First-principles data

1. amorphous In-Ga-Zn oxide (In:Ga:Zn = 2:1:2), O atom (bonded to 1 In, 1 Ga and 2 Zn; 2.52 Å from the defect) at interstitial H (charge -1; as H on metal; nearest metals Ga at 1.6 Å, Ga at 1.9 Å, Zn at 3.1 Å, In at 3.1 Å and Ga at 3.4 Å): r²SCAN (remark: not checked against measurements; a learned potential made the glass; usually not the lowest form at this charge; includes a lasting rearrangement of the glass; without the cell's charged background, about 0.2 eV higher per unit of positive charge; with the core hole its sign may differ) initial-state O 1s binding-energy shift (relative to its element's mean in the defect-free film) 0.30 eV, initial-state O 1s binding-energy shift (relative to the same atom without the defect) 0.09 eV